First-principles data

With optB88-vdW//rev-vdW-DF2, we obtain for AlH3Cl on Mo(110) (remark: the same calculation in rev-vdW-DF2 missed its lab check; a bond is so stretched that an adsorbate may be little more than its pieces; some starts fell apart, so it may be short-lived) an E_f [reference phases: Al(s), HCl(g), H2(g)] of -3.54 eV.